Simulation summary

* (101)-oriented alpha-cristobalite SiO$_2$ with 4.9 Q3 Si-OH surface sites per nm², band of the bend of OH bonded to Si (the lower in wavenumber of 2 such; one mode per cell) at the reacting site before the step O-H* + Hf(OMe)4 → O-Hf(OMe)3* + MeOH, lateral cell size 1.6 nm²: r²SCAN+rVV10 assigned motion's contribution to the vibrational band 78 %
* H:Si(001)-2×1, band of the wag of BH2 bonded to two Si (mixed with the antisymmetric Si-B stretch of BH2 bonded to two Si; bend of SiH bonded to B and two Si; one mode per cell) at the reacting site after the step BH3(g) + H* → BH2* + H2(g) (at a surface Si atom), lateral cell size 2.4 nm²: r²SCAN+rVV10 (remark: the product may have lower forms) assigned motion's contribution to the vibrational band 53 %